DFT results

Q: What does DFT (r2SCAN) give for the (101) face of α-magnesium hydride [P4_2/mnm, tetragonal] (outermost layer H, subsurface Mg)?
A: The surface energy is 0.7 J/m2.

Q: What does r2SCAN+U+rVV10 give for the (10-10) surface of K3Mo2Br9 [P63/m] (ending in half a plane of KBr over Br)?
A: The surface energy is 0.2 J/m2.

Task: estimate the DFT (r2SCAN) result for the (0001) face of Sn2Au7Rb4 [R-3m, rhombohedral] (outermost layer Rb, subsurface Sn).
Answer: surface energy 0.3 J/m2

Task: estimate the r2SCAN+rVV10 result for the (110) face of UP4S12 [I4_1/a, tetragonal] (outermost layer half a plane of S, subsurface half a plane of S, S, P, P, S, S, S, U, S, S, S, P, P, S and 2 S).
Answer: surface energy 0.3 J/m2

Q: What does DFT (r2SCAN) give for the (001) face of CrB-type yttrium monosilicide (outermost layer YSi, subsurface YSi)?
A: The surface energy is 1.2 J/m2.

Q: What does DFT (r2SCAN) give for the (0001) face of Zn3Pt2La [P6/mmm, hexagonal] (outermost layer half a plane of Zn, subsurface LaPt2)?
A: The surface energy is 1.4 J/m2.

Q: What does DFT (r2SCAN) give for the (001) surface of CaSb10O10S6 [C2/c] (ending in O over S)?
A: The surface energy is 0.4 J/m2.

Q: What does r2SCAN+U give for the (11-1) face of MoLaO4 [C2/c, monoclinic] (outermost layer half a plane of O, subsurface Mo, O, O, La, O, O, La, O, O, Mo, 2 O and Mo)?
A: The surface energy is 0.9 J/m2.

Task: estimate the r2SCAN+U result for the (11-20) face of hexagonal potassium hexafluoromanganate (outermost layer 2 F, subsurface K2MnF2).
Answer: surface energy 0.3 J/m2

Task: estimate the DFT (r2SCAN) result for the (001) face of zirconium monosulfide [P4/nmm, tetragonal] (outermost layer S, subsurface Zr).
Answer: surface energy 0.3 J/m2

Q: What does DFT (r2SCAN) give for the (101) face of Ga3PdCe [Cmcm, orthorhombic] (outermost layer Ga, subsurface CePdGa)?
A: The surface energy is 1.2 J/m2.

Q: What does DFT (r2SCAN) give for the (01-12) face of Zr7Sr2O16 [R-3, rhombohedral] (outermost layer half a plane of ZrO2, subsurface O)?
A: The surface energy is 1.5 J/m2.

Task: estimate the DFT (r2SCAN) result for the (110) surface of MgHf3N4 [Pm-3m] (ending in half a plane of Hf2N2 over MgHfN2).
Answer: surface energy 2.4 J/m2

Q: What does DFT (r2SCAN) give for the (211) face of In2Y3Ca [Pmma, orthorhombic] (outermost layer YIn, subsurface CaY)?
A: The surface energy is 1.0 J/m2.

Task: estimate the DFT (r2SCAN) result for the (10-11) surface of AgScSe2 [P-3m1] (ending in half a plane of Ag over Se).
Answer: surface energy 0.4 J/m2

Q: What does DFT (r2SCAN) give for the (101) face of AlZn2Rh4Ti [P4/mmm, tetragonal] (outermost layer half a plane of Zn, subsurface 2 Rh)?
A: The surface energy is 2.5 J/m2.

Q: What does DFT (r2SCAN) give for the (131) face of PtPd2Fe3 [Cmmm, orthorhombic] (outermost layer PtPd2Fe3, subsurface PtPd2Fe3)?
A: The surface energy is 1.8 J/m2.

Task: estimate the DFT (r2SCAN) result for the (201) face of Bi4La2O9 [C2, monoclinic] (outermost layer O, subsurface Bi and O).
Answer: surface energy 0.5 J/m2

Task: estimate the r2SCAN+U result for the (010) surface of LiMo3O4(PO4)3 [P-1] (ending in 2 O (out of 3 O) over O, O (out of 3 O) and 2 P).
Answer: surface energy 0.9 J/m2

Task: estimate the DFT (r2SCAN) result for the (01-12) face of ordered Ca2Ge0.5Si0.5 [R-3m, rhombohedral] (outermost layer 2 Ca, subsurface GeSi).
Answer: surface energy 0.6 J/m2

Q: What does DFT (r2SCAN) give for the (001) face of Ni2Fe3 [Immm, orthorhombic] (outermost layer Fe, subsurface Ni, Fe and Ni)?
A: The surface energy is 2.4 J/m2.

Task: estimate the DFT (r2SCAN) result for the (101) face of Cu4Si [I4/m, tetragonal] (outermost layer Cu, subsurface Cu and Si).
Answer: surface energy 1.6 J/m2

Task: estimate the DFT (r2SCAN) result for the (101) face of GaTi5Sb2 [I4/mcm, tetragonal] (outermost layer Ti, subsurface Sb).
Answer: surface energy 1.6 J/m2

Q: What does DFT (r2SCAN) give for the (011) face of magnesium perchlorate [P2_1/c, monoclinic] (outermost layer O, subsurface half a plane of O, Cl and 2 O)?
A: The surface energy is 0.2 J/m2.